Calculated properties

- Sn2Pt2S7Se [P3m1]: PBE+D3(BJ) formation enthalpy -0.45 eV/atom
- Hf2Cr3Ru [P63/mmc]: DFT (PBE) formation enthalpy -0.23 eV/atom
- In2GaScSb4 [P3m1]: MACE-MPA-0+D3(BJ) (machine-learned potential) formation enthalpy -0.12 eV/atom
- MgCuO2 [Amm2]: DFT (LDA) (remark: doubtful: it includes the strain energy of another functional's geometry) formation enthalpy -1.90 eV/atom
- La3TaO7 [Cmmm]: DFT (PBE) formation enthalpy -3.38 eV/atom
- ZrMoS4 [P-6m2]: PBE+D3(BJ) formation enthalpy -1.17 eV/atom
- Li2CdSb [Fm-3m]: DFT (PBEsol) formation enthalpy -0.41 eV/atom
- BaSrBi [Imm2]: DFT (PBE) formation enthalpy -0.76 eV/atom
- Ho3NiGe2 [Pnma]: DFT (PBE) formation enthalpy -0.80 eV/atom
- Hg2Zn2S3Se [P3m1]: AM05 formation enthalpy -0.39 eV/atom
- C2Ge5Si5 [Pm]: DFT (PBE) (remark: doubtful: it includes the strain energy of another functional's geometry) formation enthalpy 0.39 eV/atom
- Cd5Se2Te3 [Cm]: revTPSS (remark: doubtful: it includes the strain energy of another functional's geometry) formation enthalpy -0.42 eV/atom
- Y2ScInN4 [R3m]: MACE-MPA-0+D3(BJ) (machine-learned potential) formation enthalpy -1.40 eV/atom
- Cd2SnGeS4, ultrathin sheet: DFT (LDA) formation enthalpy -0.41 eV/atom
- Mn4Si3Sb5 [P-4m2]: DFT (PBE) formation enthalpy 0.07 eV/atom
- PdCuAl4 [P4/mmm]: DFT (PBEsol) (remark: doubtful: it includes the strain energy of another functional's geometry) formation enthalpy -0.26 eV/atom
- Ga8P5As3 [Pm]: DFT (PBE) formation enthalpy -0.38 eV/atom
- Si3GePb2 [F222]: DFT (PBE) formation enthalpy 0.41 eV/atom
- GaAl2P3 [Cm]: PBE+D3 (remark: doubtful: it includes the strain energy of another functional's geometry) formation enthalpy -0.60 eV/atom
- Ag2BiS3 [P21/c]: DFT (PBEsol) formation enthalpy -0.15 eV/atom
- CsRbGa2BrCl5 [Imm2]: DFT (r2SCAN) (remark: doubtful: it includes the strain energy of another functional's geometry) formation enthalpy -1.57 eV/atom
- TiWRh4 [F-43m]: PET-OMat-S (machine-learned potential) formation enthalpy -0.02 eV/atom
- AgAuSb [P4/nmm]: PET-OMat-S (machine-learned potential) formation enthalpy 0.07 eV/atom
- AgInPBr [P2/m]: DFT (PBEsol) formation enthalpy -0.19 eV/atom
- NaMgAs [P4/nmm]: PBE+D3(BJ) formation enthalpy -0.65 eV/atom
- Cs6CoZnCl10 [I-42m]: DFT (PBEsol) formation enthalpy -1.70 eV/atom
- filled skutterudite LaRu4As12 [Im-3]: DFT (PBEsol) formation enthalpy -0.51 eV/atom
- ScIn3O6 [R3]: DFT (r2SCAN) (remark: doubtful: it includes the strain energy of another functional's geometry) formation enthalpy -2.34 eV/atom
- BaSnTi2O7 [Imma]: DFT (PBEsol) formation enthalpy -2.64 eV/atom
- CdIn2Ge2 [I41/amd]: rSCAN (remark: doubtful: it includes the strain energy of another functional's geometry) formation enthalpy 0.28 eV/atom
- Pt3Al3BC [Amm2]: MACE-MPA-0 (machine-learned potential) (remark: doubtful: it relaxed to a cell whose proportions differ from the given one's by over 8%) formation enthalpy 0.11 eV/atom
- beta-trimagnesium diarsenide: PBE+D3 formation enthalpy -0.65 eV/atom [experiment: Mg3As2 (phase not stated): formation enthalpy -440 kJ/mol, or -0.91 eV/atom (298 K, Knudsen effusion mass spectrometry)]